Calculated properties

Calculations on the (110) surface of inverse Heusler Mn2CoGa [F-43m] (4.0 Å film) with DFT (r2SCAN) (remark: doubtful: the reference from which the result counts may be unsound) yield a surface formation energy of 1.46 J m-2. With DFT (PBEsol), we obtain for the (010) surface of VPd11 [Cmmm] (17.4 Å film) a surface formation energy of 1.86 J m-2. Calculations on the (100) surface of Hf3Al2 [P42/mnm] (15.0 Å film) with hybrid DFT (HSE06) (remark: doubtful: it includes the strain energy of another functional's geometry) yield a surface formation energy of 2.13 J m-2. With DFT (r2SCAN), we obtain for the (110) surface plane of Ba2Sr6Ca [C2/m, monoclinic] (10.8-Å-thick slab) a surface formation energy of 0.42 J m-2. Calculations on the (110) surface plane of Zr4NbZn5 [P4/mmm, tetragonal] (4.8-Å-thick slab) with optB88-vdW (remark: doubtful: it includes the strain energy of another functional's geometry) yield a surface formation energy of 1.69 J m-2. With HISS, we obtain for the (100) surface plane of BaCuBi [I4_1md, tetragonal] (9.4-Å-thick slab) (remark: doubtful: it includes the strain energy of another functional's geometry) a surface formation energy of 0.76 J m-2. With DFT (r2SCAN), we obtain for the (100) surface plane of Pt3In [I4/mmm, tetragonal] (8.1-Å-thick slab) a surface formation energy of 1.58 J m-2. Calculations on the (001) surface of Sr4CaO5 [I4/m] (5.1 Å film) with DFT (PBEsol) yield a surface formation energy of 0.54 J m-2. With DFT (PBEsol), we obtain for the (0001) surface plane of MgGa2 [P6_3/mmc, hexagonal] (13.6-Å-thick slab) a surface formation energy of 1.44 J m-2. Calculations on the (11-20) surface plane of Ru4Rh3Ni [P-6m2, hexagonal] (5.4-Å-thick slab) with DFT (PBEsol) yield a surface formation energy of 3.32 J m-2. Calculations on the (010) surface plane of CaMg2Cu2 [C2/m, monoclinic] (8.1-Å-thick slab) with MS-B86bl (remark: doubtful: it includes the strain energy of another functional's geometry) yield a surface formation energy of 0.87 J m-2. Calculations on the (100) surface of Ti2Mo3 [C2/m] (19.0 Å film) with DFT (PBEsol) yield a surface formation energy of 2.47 J m-2.